Computed values

| Compound | Case | Theory | Remark | Nonlocal dispersion term of the adsorption energy [eV] |
|---|---|---|---|---|
| Ti(OiPr)4 adsorbed on fluorinated rutile SnO2(110), with 4.7 terminal F and 4.7 bridging F per nm² | molecular adsorption, coverage 0.58 nm⁻² | r2SCAN+rVV10 | the gap nearly closes, so it's sensitive to the cell and method | -0.79 |
| ZrCp(NMe2)3 adsorbed on fluorinated anatase TiO2(101), with 5.2 terminal F and 5.2 bridging F per nm² | molecular adsorption, coverage 0.86 nm⁻² | r2SCAN+rVV10 | the gap nearly closes, so it's sensitive to the cell and method | -0.73 |